{"compound": "trigonal Pt2Al3", "space_group": "P-3m1", "method": "r2SCAN meta-GGA", "shear modulus [GPa]": 86, "modulus of elasticity [GPa]": 220}
{"compound": "tetragonal K2MgHfS4", "space_group": "I-42m", "method": "r2SCAN+rVV10", "magnetization M [μB/atom]": 0.00}
{"compound": "(001) tetragonal Zn9Se8Cl2 surface", "space_group": "P-4m2", "system": "against: water", "method": "band alignment (HSE06, as a correction to r2SCAN+rVV10)", "HSE06 driving force for photocatalytic H₂ evolution at pH 7 [eV]": -0.30, "OER driving force of photogenerated holes at pH 7 from HSE06 [eV]": 1.71, "lesser of the available HER and OER overpotentials in neutral water at the HSE06 level [eV]": -0.30}
{"compound": "BaNd2S4", "space_group": "Pnma", "method": "r2SCAN+rVV10", "average volume per atom [Å^3/atom]": 26.7}
{"compound": "orthorhombic Ag2CdGeS4", "space_group": "Pna2_1", "method": "HSE06 hybrid DFT", "magnetization M [μB/atom]": 0.00}
{"compound": "trigonal Sn4Se3S5", "space_group": "P3m1", "system": "Ag interstitial", "method": "r2SCAN+rVV10", "remark": "may include the filling of a band", "binding energy of a single interstitial Ag atom [eV]": -0.52}
{"compound": "orthorhombic CoSbS (cobalt antimony sulfide)", "space_group": "Pbca", "method": "the study of doping limits (r2SCAN, against HSE06's band edges)", "Fermi-level limit for hole doping, measured upward from the top of the valence band [eV]": -0.42, "n-type doping limit below the conduction band minimum [eV]": -0.54}
{"compound": "tetragonal Hf2(BO4)(AsO4)", "space_group": "I-4", "method": "r2SCAN meta-GGA", "magnetization M [μB/atom]": 0.00}